Computed values

monoclinic SiSeS in P2_1/c by r²SCAN → calculated smallest valence-to-conduction band separation at the same k-point 3.34 eV